| formula | space group | case | method | result |
|---|---|---|---|---|
| monoclinic Ho2Si2O7 | P21/c | temperature: 300 | Boltzmann equation in PET-OMat, on a structure that the potential relaxed and DFT didn't | share of the lattice thermal conductivity that is tunnelling between modes at 300 K by the Boltzmann equation in a learned potential 17 %; share of the heat-carrying phonons' scattering that is by four-phonon collisions at 300 K by the Boltzmann equation in a learned potential 2 %; free path beyond which half of the heat is carried at 300 K by the Boltzmann equation in a learned potential 20.1 nm |
| rhombohedral Ag3SbSe3 | R3c | - | r2SCAN+rVV10 | volume 24.0 Å³/atom |